We ran harmonic transition-state theory on r2SCAN+rVV10//rev-vdW-DF2 on the reaction Ti(N(CH3)2)3(NH2)(Cp)* + H* → Ti(N(CH3)2)2(NH2)(Cp)* + HN(CH3)2* on N/Ti-terminated TiN(100) (remark: the same calculation in rev-vdW-DF2 missed its lab check on barriers; the saddle is only one stage's, and another may be higher; DFT didn't follow the whole path) and found that its log10 of the forward rate constant in s⁻¹ (200 °C, per site at unit coverages) is 1.2, its log10 of the forward rate constant in s⁻¹ (300 °C, per site at unit coverages) is 3.3, its log10 of the forward rate constant in s⁻¹ (400 °C, per site at unit coverages) is 4.8 and its log10 of the backward rate constant in s⁻¹ (300 °C, per site at unit coverages) is -12.1.

When BF2(ads) → BF(ads) + F(ads) on Mo(321) at a B precoverage of 23.4 nm⁻² (slab area 1.11 × 10⁻¹⁴ cm² per cell) is calculated with harmonic transition-state theory on RPBE//rev-vdW-DF2 (remark: the layer has a lower arrangement that the search missed; the barrier may be too high, as the path starts above the reactants' lowest state; the surface itself rearranges; the layer rearranges into a lower form than its reference), the log10 of the forward rate constant in s⁻¹ (200 °C) is 1.6, the log10 of the forward rate constant in s⁻¹ (300 °C) is 3.5 and the log10 of the forward rate constant in s⁻¹ (400 °C) is 4.8.

When the reaction H2* + O* → OH* + H* on Ru(0001) precovered with 11.8 O per nm² (slab area 1.02 × 10⁻¹⁴ cm² per cell) is calculated with harmonic transition-state theory on optB88-vdW//rev-vdW-DF2 (remark: the same calculation in rev-vdW-DF2 missed its lab check on clean surfaces' barriers; a stray imaginary mode, so a lower structure may lie near), the log10 of the forward rate constant in s⁻¹ (200 °C, per site at unit coverages) is -0.4, the log10 of the forward rate constant in s⁻¹ (300 °C, per site at unit coverages) is 1.3 and the log10 of the forward rate constant in s⁻¹ (400 °C, per site at unit coverages) is 2.4.

When Al–I bond scission on Al-terminated Al3Ti(110) (*Al(CH3CH(CH2)CH3)I2 → *Al(CH3CH(CH2)CH3)I + *I) is calculated with harmonic transition-state theory on optB88-vdW//rev-vdW-DF2 (remark: the same calculation in rev-vdW-DF2 missed its lab check on barriers; an adsorbate has partly split), the log10 of the forward rate constant in s⁻¹ (200 °C) is 11.7, the log10 of the forward rate constant in s⁻¹ (300 °C) is 11.8 and the log10 of the forward rate constant in s⁻¹ (400 °C) is 11.9.

We ran harmonic transition-state theory on r2SCAN+rVV10//rev-vdW-DF2 on the elementary step CCCCC* → CCCC* + C* on NiSi(111) with mixed Ni/Si termination (remark: the same calculation in rev-vdW-DF2 missed its lab check on barriers; the surface itself rearranges) and found that its log10 of the forward rate constant in s⁻¹ (200 °C) is -5.9, its log10 of the forward rate constant in s⁻¹ (300 °C) is -2.5, its log10 of the forward rate constant in s⁻¹ (400 °C) is -0.1 and its log10 of the backward rate constant in s⁻¹ (300 °C, per site at unit coverages) is -6.1.

When *CH3CNHCH2 → *CH3CNHCH + *H over Ir(111) is calculated with harmonic transition-state theory on optB88-vdW//rev-vdW-DF2 (remark: the same calculation in rev-vdW-DF2 missed its lab check on barriers), the log10 of the forward rate constant in s⁻¹ (200 °C) is 7.6, the log10 of the forward rate constant in s⁻¹ (300 °C) is 8.5, the log10 of the forward rate constant in s⁻¹ (400 °C) is 9.1 and the log10 of the backward rate constant in s⁻¹ (300 °C, per site at unit coverages) is 6.4.

We ran harmonic transition-state theory on r2SCAN+rVV10//rev-vdW-DF2 on the reaction MoO(NH)Cl3* → MoOCl3* + NH* on Mo/N-terminated β-Mo2N(001) (remark: the same calculation in rev-vdW-DF2 missed its lab check on barriers) and found that its log10 of the forward rate constant in s⁻¹ (200 °C) is 0.7, its log10 of the forward rate constant in s⁻¹ (300 °C) is 2.9, its log10 of the forward rate constant in s⁻¹ (400 °C) is 4.5 and its log10 of the backward rate constant in s⁻¹ (300 °C, per site at unit coverages) is -2.4.

We ran harmonic transition-state theory on optB88-vdW//rev-vdW-DF2 on the reaction Al(CH3CH(CH2)CH3)(hfac)* → Al(CH3CH(CH2)CH3)* + hfac* on Al-terminated θ-CuAl2(001) (hfac: hexafluoroacetylacetonate) (remark: the same calculation in rev-vdW-DF2 missed its lab check on barriers; the barrier may be too low, as DFT didn't follow the whole path) and found that its log10 of the forward rate constant in s⁻¹ (200 °C) is -0.6, its log10 of the forward rate constant in s⁻¹ (300 °C) is 1.9 and its log10 of the forward rate constant in s⁻¹ (400 °C) is 3.7.

When Ni(CH2CHCH2)* dissociation to Ni(CH2CHCH)* + H* on the NiAl(110) surface exposing both Al and Ni is calculated with harmonic transition-state theory on rev-vdW-DF2 (remark: this method missed its lab check on barriers), the log10 of the forward rate constant in s⁻¹ (200 °C) is 0.4, the log10 of the forward rate constant in s⁻¹ (300 °C) is 2.4, the log10 of the forward rate constant in s⁻¹ (400 °C) is 3.9 and the log10 of the backward rate constant in s⁻¹ (300 °C, per site at unit coverages) is 6.9.

When the elementary step C2H4_ad → 2 CH2_ad on Si-terminated Mo3Si(110) is calculated with harmonic transition-state theory on rev-vdW-DF2 (remark: this method missed its lab check on barriers), the log10 of the forward rate constant in s⁻¹ (200 °C) is 3.6, the log10 of the forward rate constant in s⁻¹ (300 °C) is 5.2, the log10 of the forward rate constant in s⁻¹ (400 °C) is 6.4, the log10 of the backward rate constant in s⁻¹ (300 °C, per site at unit coverages) is 6.7 and the log10 of the reaction probability per collision from the gas (300 °C) is -4.7.

When H2(ads) → 2 H(ads) on Rh(111) with 9.9 preadsorbed O atoms per nm² (slab area 1.01 × 10⁻¹⁴ cm² per cell) is calculated with harmonic transition-state theory on RPBE//rev-vdW-DF2 (remark: the layer rearranges into a higher form than its reference, and a lower one may exist; the search may have missed a lower arrangement of the layer; getting through the layer probably has a higher barrier), the log10 of the forward rate constant in s⁻¹ (200 °C) is 3.5, the log10 of the forward rate constant in s⁻¹ (300 °C) is 4.7, the log10 of the forward rate constant in s⁻¹ (400 °C) is 5.5, the log10 of the backward rate constant in s⁻¹ (300 °C, per site at unit coverages) is 9.9 and the log10 of the reaction probability per collision from the gas (300 °C, if the layer doesn't block it) is -8.0.

When the reaction step from WCl5* and AlH3Cl* to WHCl5* and AlH2Cl* on the W(110) facet is calculated with harmonic transition-state theory on optB88-vdW//rev-vdW-DF2 (remark: the same calculation in rev-vdW-DF2 missed its lab check on barriers; the barrier may be far too high, as the path may not begin at the reactant's lowest pose; only an estimate, as no saddle converged), the log10 of the forward rate constant in s⁻¹ (200 °C, per site at unit coverages) is -5.9, the log10 of the forward rate constant in s⁻¹ (300 °C, per site at unit coverages) is -2.7 and the log10 of the forward rate constant in s⁻¹ (400 °C, per site at unit coverages) is -0.5.

When the decomposition of the SiH adsorbate to H and Si adatoms on silicon-terminated tetragonal MoSi2(112) is calculated with harmonic transition-state theory on RPBE//rev-vdW-DF2 (remark: the surface itself rearranges; the saddle is mainly another motion than the bond's breaking), the log10 of the forward rate constant in s⁻¹ (200 °C) is 8.8, the log10 of the forward rate constant in s⁻¹ (300 °C) is 9.6 and the log10 of the forward rate constant in s⁻¹ (400 °C) is 10.1.

We ran harmonic transition-state theory on rev-vdW-DF2 on the Co(CH2CHCH2)(CO)3 + H → Co(CO)3 + CH3CHCH2 reaction with all species adsorbed on Co/Si-terminated CoSi(100) (remark: this method missed its lab check on barriers; the saddle is only one stage's, and another may be higher; DFT didn't follow the whole path) and found that its log10 of the forward rate constant in s⁻¹ (200 °C, per site at unit coverages) is 5.2, its log10 of the forward rate constant in s⁻¹ (300 °C, per site at unit coverages) is 6.8, its log10 of the forward rate constant in s⁻¹ (400 °C, per site at unit coverages) is 7.9 and its log10 of the backward rate constant in s⁻¹ (300 °C, per site at unit coverages) is -9.4.

When the reaction SiClF* → SiCl* + F* on Si/Ti-terminated C54-TiSi2(131) (axes a < b < c) is calculated with harmonic transition-state theory on RPBE//rev-vdW-DF2, the log10 of the forward rate constant in s⁻¹ (200 °C) is 11.3, the log10 of the forward rate constant in s⁻¹ (300 °C) is 11.6, the log10 of the forward rate constant in s⁻¹ (400 °C) is 11.8 and the log10 of the backward rate constant in s⁻¹ (300 °C, per site at unit coverages) is 6.7.

When AlH3F* dissociation to AlH3* + F* on the IrAl(110) surface exposing both Al and Ir is calculated with harmonic transition-state theory on RPBE//rev-vdW-DF2, the log10 of the forward rate constant in s⁻¹ (200 °C) is -1.1, the log10 of the forward rate constant in s⁻¹ (300 °C) is 1.4 and the log10 of the forward rate constant in s⁻¹ (400 °C) is 3.1.

We ran harmonic transition-state theory on r2SCAN+rVV10//rev-vdW-DF2 on the reaction Al(CH3CH(CH2)CH3)2* + Co(tmeda)Cl2* → Al(CH3CH(CH2)CH3)2Cl* + Co(tmeda)Cl* on Al/Co-terminated CoAl(110) (tmeda: tetramethylethylenediamine) (remark: the same calculation in rev-vdW-DF2 missed its lab check on barriers; the energy of spin polarization is rev-vdW-DF2's; close to its periodic image, so may depend on the cell's size; no saddle, as the path falls straight to the products; the slab's lower magnetic state isn't used) and found that its log10 of the forward rate constant in s⁻¹ (200 °C, per site at unit coverages) is 13.0, its log10 of the forward rate constant in s⁻¹ (300 °C, per site at unit coverages) is 13.1, its log10 of the forward rate constant in s⁻¹ (400 °C, per site at unit coverages) is 13.1 and its log10 of the backward rate constant in s⁻¹ (300 °C, per site at unit coverages) is 7.1.

When the elementary step CH3C(CH)NCCH3* + * → CH3C(CH)N* + CH3C* on Si-terminated CoSi2(111) is calculated with harmonic transition-state theory on r2SCAN+rVV10//rev-vdW-DF2 (remark: the same calculation in rev-vdW-DF2 missed its lab check on barriers), the log10 of the forward rate constant in s⁻¹ (200 °C) is 3.8, the log10 of the forward rate constant in s⁻¹ (300 °C) is 5.5, the log10 of the forward rate constant in s⁻¹ (400 °C) is 6.7 and the log10 of the backward rate constant in s⁻¹ (300 °C, per site at unit coverages) is 5.2.

We ran harmonic transition-state theory on rev-vdW-DF2 on CH3NH* → CH3* + NH* on Ni-terminated δ-Ni2Si(100) (b < a < c) (remark: this method missed its lab check on barriers) and found that its log10 of the forward rate constant in s⁻¹ (200 °C) is -3.6, its log10 of the forward rate constant in s⁻¹ (300 °C) is -0.6, its log10 of the forward rate constant in s⁻¹ (400 °C) is 1.5 and its log10 of the backward rate constant in s⁻¹ (300 °C, per site at unit coverages) is 1.3.

When the reaction Ni(acac)2* + O* → Ni(CH3C(O)CHC(CH2)O)(acac)* + OH* on Ni(111) (acac: acetylacetonate) is calculated with harmonic transition-state theory on optB88-vdW//rev-vdW-DF2 (remark: the same calculation in rev-vdW-DF2 missed its lab check on barriers; the barrier may be too low, as DFT didn't follow the whole path), the log10 of the forward rate constant in s⁻¹ (200 °C, per site at unit coverages) is 6.2, the log10 of the forward rate constant in s⁻¹ (300 °C, per site at unit coverages) is 7.5, the log10 of the forward rate constant in s⁻¹ (400 °C, per site at unit coverages) is 8.4 and the log10 of the backward rate constant in s⁻¹ (300 °C, per site at unit coverages) is 5.8.

We ran harmonic transition-state theory on rev-vdW-DF2 on the reaction Ta((CH3)3CNH2)N* → TaN* + (CH3)3CNH2* on N-terminated ε-TaN(10-11) (remark: this method missed its lab check on barriers) and found that its log10 of the forward rate constant in s⁻¹ (200 °C) is -4.3, its log10 of the forward rate constant in s⁻¹ (300 °C) is -1.2, its log10 of the forward rate constant in s⁻¹ (400 °C) is 0.9 and its log10 of the backward rate constant in s⁻¹ (300 °C, per site at unit coverages) is -2.5.

When the reaction Co(acac)* → Co* + acac* on Co(0001) (acac: acetylacetonate) is calculated with harmonic transition-state theory on rev-vdW-DF2 (remark: this method missed its lab check on barriers; the saddle has no imaginary mode on a rigid slab), the log10 of the forward rate constant in s⁻¹ (200 °C) is 6.2, the log10 of the forward rate constant in s⁻¹ (300 °C) is 7.2, the log10 of the forward rate constant in s⁻¹ (400 °C) is 7.9 and the log10 of the backward rate constant in s⁻¹ (300 °C, per site at unit coverages) is 8.8.

We ran harmonic transition-state theory on optB88-vdW//rev-vdW-DF2 on the reaction Zn(C2H5)(dmap)* → Zn(dmap)* + C2H5* on Cu(111) (dmap: 1-dimethylamino-2-propoxide) (remark: the same calculation in rev-vdW-DF2 missed its lab check on barriers) and found that its log10 of the forward rate constant in s⁻¹ (200 °C) is 7.4, its log10 of the forward rate constant in s⁻¹ (300 °C) is 8.2, its log10 of the forward rate constant in s⁻¹ (400 °C) is 8.7, its log10 of the backward rate constant in s⁻¹ (300 °C, per site at unit coverages) is 9.2 and its log10 of the reaction probability per collision from the gas (300 °C) is 0.0.

We ran harmonic transition-state theory on optB88-vdW//rev-vdW-DF2 on the reaction CH2NH* → CHNH* + H* on Si-terminated HfSi(210) (axes b < c < a) (remark: the same calculation in rev-vdW-DF2 missed its lab check on barriers) and found that its log10 of the forward rate constant in s⁻¹ (200 °C) is 6.5, its log10 of the forward rate constant in s⁻¹ (300 °C) is 7.6, its log10 of the forward rate constant in s⁻¹ (400 °C) is 8.5, its log10 of the backward rate constant in s⁻¹ (300 °C, per site at unit coverages) is 8.5 and its log10 of the reaction probability per collision from the gas (300 °C) is 0.0.